crystal & case & functional & remark & result \\
\hline
clean tungsten (110) surface & ordered monolayer of the phosphonic acid C18H39O3P (R-PO(OH)2 → RPO3H* + ½ H2, R = octadecyl) & rev-vdW-DF2 & this kind of calculation missed its lab check & coverage Γ of lowest E per molecule (tested at 3.54, 4.04 and 4.72) 4.72 molecules/nm² \\
bare RuAl(110) & ordered monolayer of the sulfonic acid C6H6O3S (R-SO3H → RSO3* + ½ H2, R = phenyl) & rev-vdW-DF2 & this kind of calculation missed its lab check; r2SCAN+rVV10's magnetism here may be an artefact; at one density or more, a ring has leant over, and binds through its carbons & grafting density σ with the lower energy per molecule (tested at 3.19 and 3.99) 3.19 molecules/nm² \\
bare monoclinic ZrO2(-111) & ordered monolayer of the sulfonic acid C4H10O3S (R-SO3H → RSO3* + H*, R = butyl, H* on a surface anion) & r2SCAN+rVV10 on rev-vdW-DF2 geometries & this kind of calculation missed its lab check & grafting density σ with the lower energy per molecule (tested at 2.25 and 4.51) 2.25 molecules/nm² \\
clean iridium (111) surface & ordered monolayer of the phosphonic acid C18H39O3P (R-PO(OH)2 → RPO3* + H2, R = octadecyl) & r2SCAN+rVV10 on rev-vdW-DF2 geometries & this kind of calculation missed its lab check & coverage Γ of lowest E per molecule (tested at 3.93, 4.49 and 5.24) 4.49 molecules/nm² \\